Simulation summary

m-HfO2(010) with TiN(001) top and bottom electrodes, Hf atom (bonded to 4 O at 1.94 to 2.08 Å and 1 F at 2.06 Å; bonded to the added F; 3.4 Å into the monoclinic HfO2(010) from the electrode's outer plane) at interstitial F (2.0 Å into the monoclinic HfO2(010) from the electrode's outer plane) in a stack by r2SCAN ΔSCF (remark: atoms' shifts narrowly missed their lab check; one small model of the interface; the stack has a lower, rebuilt form; includes a wider rearrangement of the stack; atoms move off their sites; without the defect, a final state screened by an electron from the metal, up to 1 eV under the poorly screened one; a final state screened by an electron from the metal, up to 1 eV under the poorly screened one; the frozen core made Hf's shifts 21% too large in test molecules) => Hf 4f chemical shift relative to the same atom in the absence of the defect 1.06 eV
m-HfO2, Ru replacing Hf, charge -2, atom: Hf with 7 O at 1.97 to 2.28 Å, 3.9 Å from the defect by r2SCAN ΔSCF (remark: such values missed their lab check, which had only other elements; the frozen core may make Hf's shifts 10 to 20% too large) => Hf 4f XPS chemical shift relative to the defect-free host -0.81 eV, Hf 4f initial-state CLS vs. defect-free bulk -0.59 eV, final-state contribution to the Hf 4f core-level shift relative to the perfect crystal -0.22 eV
HfSiO4 (I41/amd), Al on Si's site, charge -1, atom: Hf with 8 O at 2.13 to 2.29 Å, 3.0 Å from the defect by r2SCAN ΔSCF (remark: such values missed their lab check, which had only other elements; the frozen core may make Hf's shifts 10 to 20% too large) => Hf 4f XPS chemical shift relative to the defect-free host -0.52 eV, Hf 4f initial-state CLS vs. defect-free bulk -0.52 eV, final-state contribution to the Hf 4f core-level shift relative to the perfect crystal 0.00 eV
HfZrO4 (Pc), Si on Hf's site next to a vacancy of O, polar orthorhombic phase, Hf and Zr in alternate (001) planes, charge +2, on the O site with 2 Hf at 2.04 to 2.14 Å and 1 Zr at 2.17 Å, atom: Hf with 6 O at 2.05 to 2.17 Å, 2.3 Å from the defect by PBEsol ΔSCF on r2SCAN geometries (remark: such values missed their lab check, which had only other elements; the frozen core may make Hf's shifts 10 to 20% too large) => Hf 4f XPS chemical shift relative to the defect-free host 0.45 eV
amorphous HfO2 on amorphous Al2O3, Hf atom (bonded to 6 O at 1.92 to 2.23 Å; 3.0 Å from the defect's centre; 5.9 Å into the amorphous HfO2 from the interface) at interstitial H (charge +1; 4.7 Å into the amorphous HfO2 from the interface) in a stack by PBEsol ΔSCF on HSE06 geometries (remark: atoms' shifts narrowly missed their lab check; one small model of the interface; the frozen core made Hf's shifts 21% too large in test molecules) => Hf 4f CLS vs. mean BE inside defect-free a-HfO2 -0.15 eV, initial-state (IS) core-level shift ΔE_IS of Hf 4f, with the mean binding energy inside the defect-free amorphous HfO2 taken as zero -0.23 eV, total minus initial-state Hf 4f BE shift, both measured from the mean line inside the amorphous HfO2 with the defect absent 0.08 eV